{"formula": "Be-substituted AlP (F-43m, 1.56% Be occupancy on the Al site, 3.8×10²⁰ cm⁻³)", "case": "periodic array of neutral dopants, at the undoped r2SCAN lattice, no spin-orbit coupling", "xc": "LAK on r2SCAN geometries", "remark": "the same calculation in HSE06 missed its lab check", "computed host band gap change from the same number of free holes alone (jellium countercharge, no dopant atoms) [eV]": 0.013, "m*_h,opt of the undoped host at matched carrier density with jellium compensation [mₑ]": 0.661, "unscreened intraband plasma energy ħω_p of the undoped host cell charged with an equal number of holes in jellium [eV]": 0.890}